Computed values

Compound, Case, Method, Remark, Ruthenium 3d5/2 electron binding energy below the Fermi level after calibration against a single experimental peak [eV], Ruthenium 3d5/2 core-electron binding energy shift (ΔCEBE) from the same level in the substrate [eV]
(0001) face of ruthenium with 25% of its hcp hollows filled by oxygen in a 2×2 superstructure, "Ru atom (bonded to 8 C) of intact adsorbed RuCpEt(CO)2, adsorption density 0.99 nm⁻²", RPBE ΔSCF on r2SCAN+rVV10 geometries, "its lab check passed, but had no case like this; at best metastable, as a reacted form is lower; less sure for a transition metal in a compound", 280.64, 0.65